- isolated neutral Ga–Mo diatomic system, spin treatment: unrestricted, state: lowest found: scalar-relativistic r2SCAN net number of unpaired spins (0.3 Å apart) 1, net number of unpaired spins (0.35 Å apart) 1, net number of unpaired spins (0.4 Å apart) 1, net number of unpaired spins (0.45 Å apart) 1, net number of unpaired spins (0.5 Å apart) 1, net number of unpaired spins (0.6 Å apart) 1